crystal & symmetry & method & result \\
\hline
hexagonal SrCdOS & P6$_{3}$mc & hybrid DFT (HSE06) & computed band gap 3.00 eV \\
orthorhombic Lu$_{7}$Te & Cmcm & DFT (r2SCAN) & computed band gap 0.00 eV \\
Tl2AcNpSe4 & P2/m & r2SCAN+rVV10 shifted to the HSE06 gap & computed E$_{onset}$ − E$_{g}$ 0.10 eV; optical absorption edge at 10 μm⁻¹ (direct transitions only) 2.21 eV; direct absorption coefficient at 589 nm 0.00 per μm; ideal solar cell efficiency η (thickness L = 0.5 μm, direct absorption) 17.2 % \\
K2UBr5 & Pnma & r2SCAN+U & absolute local spin moment on U including SOC 2.69 Bohr magnetons; total spin magnetic moment with spin-orbit coupling 2.90 μB per formula unit \\
tetragonal HfNi$_{9}$Zn$_{2}$ & P4/mmm & DFT (r2SCAN) & rigidity modulus 84.2 GPa; elastic modulus (E) 221 GPa; Poisson's ratio 0.31; ρ 10 g/cm3; bulk modulus 194 GPa; universal elastic anisotropy (A$_{U}$) 1.3 \\
rhombohedral I$_6$Li$_2$RbSb & #148 & r2SCAN+rVV10 & electron effective mass m$_{n}$* (density of states) 9.1 m_e; N$_{c}$ at 300 K 6.9e+20 cm^-3; splitting between the lowest and second-lowest conduction bands 0.00 eV; m$_{h}$* 2.2 m_e; density-of-states mass m$_{d}$* for holes 9.2 m_e; 300 K effective density of valence-band states N$_{V}$ 7e+20 cm^-3 \\
tetragonal Fr$_{4}$FeSbCl$_{12}$ & P4/mmm & r2SCAN+U+rVV10 & magnitude of the Sb quadrupole coupling constant 6.42 MHz; highest nuclear quadrupole resonance frequency of antimony 1.93 MHz \\
trigonal Fr$_{2}$Ga$_{2}$Sb$_{2}$O$_{7}$ & P$\bar{3}$m1 & DFT (r2SCAN) & Bader partial charge averaged over Fr sites 0.88 e; Bader partial charge averaged over Ga sites 1.96 e; Bader partial charge averaged over Sb sites 1.84 e; Bader partial charge averaged over O sites -1.34 e \\